DFT results

According to r²SCAN, Mg2NbN3 (No. 36) has a volume of 13.2 A^3/atom.
According to r²SCAN, Zn2GeS4 (No. 121) has a volume of 21.2 A^3/atom.
According to r²SCAN+rVV10, Sr2PBr (No. 166) has a volume of 31.3 A^3/atom.
At the r²SCAN+rVV10 level, vacancy-ordered double perovskite Rb2HfBr6 shows a volume of 32.8 A^3/atom.
At the r²SCAN+rVV10 level, vacancy-ordered double perovskite Cs2TiBr6 shows a volume of 33.2 A^3/atom.
At the PBEsol level, LaRh5Si2 (No. 71) shows a volume of 15.7 A^3/atom.